Calculated properties

Task: estimate the r2SCAN+rVV10 result for an N atom (bonded to 2 C and Zr, and to Ti of the surface; one of 3 alike) of intact adsorbed ZrCp(NMe2)3 on clean C54-TiSi$_2$(001) (adsorbate coverage of 0.64 per nm²) (remark: the thin slab distorts; the surface is metastable, as it has a lower form; at best metastable, as a reacted form is lower).
Answer: r(N-C) 1.48 Å, r(N-Zr) 2.33 Å, adsorbate–substrate bond distance d(N–Ti) 2.22 Å and height relative to the topmost heavy atom of the surface before adsorption 2.3 Å

Q: What does r2SCAN+rVV10 give for an N atom (in C6H18N3Sn; bonded to 2 C and Sn, and to Al of the surface; one of 2 alike) of reacted Sn(NMe2)4 (split into C6H18N3Sn (on Al) and C2H6N (on Al)) on bare Al(111) (coverage 0.91 per nm²) (remark: other products may be lower)?
A: The r(N-C) is 1.46 Å, the r(N-Sn) is 2.48 Å, the adsorbate–substrate bond distance d(N–Al) is 1.94 Å and the height relative to the topmost heavy atom of the surface before adsorption is 2.4 Å.

Q: What does r2SCAN+rVV10 give for an N atom (in a molecule with no bond to the surface; bonded to 2 C and Si; accepting an H bond from O; one of 2 alike) of intact adsorbed SiMe2(NMe2)2 on α-Al$_2$O$_3$ (0001) (hydroxylated, bridging OH: 15.3 nm⁻²) (adsorbate coverage of 0.73 per nm²)?
A: The r(N-C) is 1.46 Å, the r(N-Si) is 1.75 Å, the acceptor···H separation in the H bond accepted from O–H is 2.02 Å and the height relative to the topmost heavy atom of the surface before adsorption is 2.8 Å.

Task: estimate the PBEsol at r2SCAN's lattice result for nitrogen in an interstitial position ($\mathrm{N_{i}}$) in cubic C (Fd-3m, No. 227) (-1 charge state, C_2v configuration).
Answer: length of the shortest N–C bond at the defect center 1.280 Å

Q: What does r2SCAN+rVV10 give for an N atom (bonded to 2 C and Si, and to Cu of the surface) of intact adsorbed SiMe3(NMe2) on bare Cu(100) (coverage 0.99 per nm²)?
A: The r(N-C) is 1.48 Å, the r(N-Si) is 1.80 Å, the adsorbate–substrate bond distance d(N–Cu) is 2.27 Å and the height relative to the topmost heavy atom of the surface before adsorption is 2.5 Å.

Q: What does r2SCAN+rVV10 give for an N atom (in C4H13N2Si; bonded to 2 C and Si; one of 2 alike) of the adsorbed product of the step O-H* + SiH(NMe2)3 → O-SiH(NMe2)2* + HNMe2 on hydroxylated wz-ZnO(0001) (5.6 μ-OH nm⁻²) (adsorbate coverage of 0.92 per nm²) (remark: the slab has an unscreened polarization field; the product may have lower forms)?
A: The r(N-C) is 1.45 Å, the r(N-Si) is 1.73 Å and the height relative to the topmost heavy atom of the surface before adsorption is 2.1 Å.

Q: What does r2SCAN+rVV10 give for an N atom (bonded to 2 C and Zr, and to Si of the surface) of intact adsorbed Zr(NEtMe)4 on dehydrated a-SiO$_2$ surface carrying free OH groups (1.4 per nm²) alongside strained, exposed Si atoms (adsorbate coverage of 0.69 per nm²) (remark: one small patch, and a learned potential made the glass; the surface is metastable, as it has a lower form; at best metastable, as a reacted form is lower)?
A: The r(N-C) is 1.49 Å, the r(N-Zr) is 2.41 Å, the adsorbate–substrate bond distance d(N–Si) is 1.82 Å and the height relative to the topmost heavy atom of the surface before adsorption is 0.3 Å.

Q: What does r2SCAN+rVV10 give for an N atom (in a molecule with no bond to the surface; bonded to 2 C and Si) of intact adsorbed SiH3(NiPr2) on clean Rh(111) (adsorbate coverage of 1.01 per nm²) (remark: at best metastable, as a reacted form is lower)?
A: The r(N-C) is 1.47 Å, the r(N-Si) is 1.72 Å and the height relative to the topmost heavy atom of the surface before adsorption is 4.3 Å.

Q: What does r2SCAN+rVV10 give for an N atom (in a molecule with no bond to the surface; bonded to C and Ta) of intact adsorbed Ta(NtBu)(NEt2)3 on β-Si3N4(0001) with 6.0 NH2 and 6.0 NH per nm² (coverage 0.67 per nm²)?
A: The r(N-C) is 1.44 Å, the r(N-Ta) is 1.79 Å and the height relative to the topmost heavy atom of the surface before adsorption is 3.7 Å.